Compound, System, Theory, Remark, Ru-O bond distance [Å], min. Ru-Ru bond distance [Å], max. Ru-Ru bond distance [Å], Length of the Ru-N bond to the adsorbed species [Å]
Ru(0001)-(2×2) with 0.25 ML of O in hcp sites, "surface Ru atom (bonded to O and 9 Ru, and to N of the adsorbate; 0.9 Å below the adsorbate-free surface's top heavy atom; one of 2 alike) beside the adsorbed product of the step Ti(NMe2)4 → Ti(NMe2)3* + NMe2*, adsorbate coverage of 0.99 per nm²", r2SCAN+rVV10, the product may have lower forms, 2.09, 2.52, 2.98, 2.21